Computed values

Q: What does DFT-r2SCAN give for Cd₂MgTb₃ in Cmmm, #65?
A: The mass per unit volume is 7.59 g cm⁻³, the decomposition energy (negative if stable) is -6 meV atom⁻¹ and the Fermi-level density of states is 0.93 per eV per atom.

Q: What does DFT-r2SCAN give for La4C5Cl2 in C2/m?
A: The mass per unit volume is 4.98 g cm⁻³, the decomposition energy (negative if stable) is 13 meV atom⁻¹, the atomization energy per atom is 6.16 eV atom⁻¹ and the Fermi-level density of states is 0.36 per eV per atom.

Q: What does DFT-r2SCAN give for Ta₃HfC₂ in P3m1, #156?
A: The mass per unit volume is 14.41 g cm⁻³, the decomposition energy (negative if stable) is 43 meV atom⁻¹, the atomization energy per atom is 8.24 eV atom⁻¹ and the Fermi-level density of states is 0.63 per eV per atom.

Task: estimate the r²SCAN+rVV10 result for BaGeTeO₆ in P312, #149.
Answer: mass per unit volume 5.50 g cm⁻³, decomposition energy (negative if stable) -53 meV atom⁻¹ and atomization energy per atom 4.88 eV atom⁻¹

Task: estimate the r²SCAN+rVV10 result for TiTl₂O₃ in Pnma, #62.
Answer: mass per unit volume 7.50 g cm⁻³, decomposition energy (negative if stable) -33 meV atom⁻¹ and atomization energy per atom 5.12 eV atom⁻¹

Task: estimate the DFT-r2SCAN result for LaCa₃Te₄ in Pm-3m, #221.
Answer: mass per unit volume 4.85 g cm⁻³, decomposition energy (negative if stable) 31 meV atom⁻¹, atomization energy per atom 4.28 eV atom⁻¹ and Fermi-level density of states 0.27 per eV per atom

Task: estimate the DFT-r2SCAN result for RuNiBa₂O₆ in P6₃/mmc, #194.
Answer: mass per unit volume 6.72 g cm⁻³, decomposition energy (negative if stable) 73 meV atom⁻¹, atomization energy per atom 5.18 eV atom⁻¹ and Fermi-level density of states 0.14 per eV per atom

Q: What does DFT-r2SCAN give for Pd₂AcGe₂ in C2/c, #15?
A: The mass per unit volume is 9.11 g cm⁻³, the decomposition energy (negative if stable) is 48 meV atom⁻¹, the atomization energy per atom is 4.70 eV atom⁻¹ and the Fermi-level density of states is 0.51 per eV per atom.

Q: What does DFT-r2SCAN give for CuPdDy₂ in P2₁/m, #11?
A: The mass per unit volume is 9.52 g cm⁻³, the decomposition energy (negative if stable) is -4 meV atom⁻¹ and the Fermi-level density of states is 0.52 per eV per atom.

Task: estimate the r²SCAN+rVV10 result for Pm₂Se₅ in Cmcm, #63.
Answer: mass per unit volume 6.73 g cm⁻³, decomposition energy (negative if stable) 31 meV atom⁻¹ and Fermi-level density of states 0.15 per eV per atom

Q: What does DFT-r2SCAN give for Y4Ti3SnO14 in R-3m?
A: The mass per unit volume is 5.31 g cm⁻³, the decomposition energy (negative if stable) is 10 meV atom⁻¹ and the atomization energy per atom is 6.79 eV atom⁻¹.

Task: estimate the DFT-r2SCAN result for Mg2Te3O8 in C2/c.
Answer: mass per unit volume 4.89 g cm⁻³, decomposition energy (negative if stable) -27 meV atom⁻¹ and atomization energy per atom 4.28 eV atom⁻¹

Q: What does DFT-r2SCAN give for AlFeEr in Amm2, #38?
A: The mass per unit volume is 7.73 g cm⁻³, the decomposition energy (negative if stable) is 19 meV atom⁻¹ and the Fermi-level density of states is 0.57 per eV per atom.

Task: estimate the DFT-r2SCAN result for Al₄Au₃Sr in P4/mmm, #123.
Answer: mass per unit volume 8.10 g cm⁻³, decomposition energy (negative if stable) -1 meV atom⁻¹, atomization energy per atom 3.92 eV atom⁻¹ and Fermi-level density of states 0.37 per eV per atom

Task: estimate the DFT-r2SCAN result for In₂BaSb₄ in Pnma, #62.
Answer: mass per unit volume 6.07 g cm⁻³, decomposition energy (negative if stable) 18 meV atom⁻¹ and atomization energy per atom 2.94 eV atom⁻¹
In experiments on it, the density is 6.327 g/cm³ (orthorhombic, calculated from lattice parameters).

Q: What does DFT-r2SCAN give for A-site-ordered perovskite Cr₄Mn₃LaO₁₂?
A: The mass per unit volume is 5.79 g cm⁻³, the decomposition energy (negative if stable) is -8 meV atom⁻¹ and the atomization energy per atom is 5.60 eV atom⁻¹.

Q: What does DFT-PBEsol give for CrSi2-type tantalum digermanide?
A: The mass per unit volume is 11.42 g cm⁻³, the decomposition energy (negative if stable) is -73 meV atom⁻¹ and the Fermi-level density of states is 0.41 per eV per atom.
When it is measured, the density is 11.392 g/cm³ (CrSi2 type, X-ray density).

Task: estimate the r²SCAN+rVV10 result for ThSb₂ (thorium diantimonide) in P4/nmm, #129.
Answer: mass per unit volume 8.91 g cm⁻³, decomposition energy (negative if stable) -65 meV atom⁻¹, atomization energy per atom 4.87 eV atom⁻¹ and Fermi-level density of states 0.33 per eV per atom

Q: What does DFT-r2SCAN give for RuHo₃C₄ in C2/m, #12?
A: The mass per unit volume is 9.85 g cm⁻³, the decomposition energy (negative if stable) is 34 meV atom⁻¹ and the Fermi-level density of states is 0.33 per eV per atom.

Task: estimate the DFT-r2SCAN result for aragonite-type europous carbonate.
Answer: mass per unit volume 5.50 g cm⁻³, decomposition energy (negative if stable) -33 meV atom⁻¹ and atomization energy per atom 6.04 eV atom⁻¹

Q: What does r²SCAN+rVV10 give for Si2Se in Cmcm?
A: The mass per unit volume is 3.27 g cm⁻³, the decomposition energy (negative if stable) is 53 meV atom⁻¹ and the atomization energy per atom is 4.31 eV atom⁻¹.

Q: What does DFT-r2SCAN give for Al₃Hf₂ScC₅ in P6₃/mmc, #194 (without spin polarization)?
A: The mass per unit volume is 6.84 g cm⁻³, the atomization energy per atom is 6.60 eV atom⁻¹ and the Fermi-level density of states is 0.096 per eV per atom.

Q: What does r²SCAN+U give for Mo₂O₁₁P₂ in Pnma, #62?
A: The mass per unit volume is 3.36 g cm⁻³ and the decomposition energy (negative if stable) is 19 meV atom⁻¹.

Q: What does DFT-r2SCAN give for HgMgSi₂P₄ in I-4, #82?
A: The mass per unit volume is 4.01 g cm⁻³, the decomposition energy (negative if stable) is -5 meV atom⁻¹ and the atomization energy per atom is 3.46 eV atom⁻¹.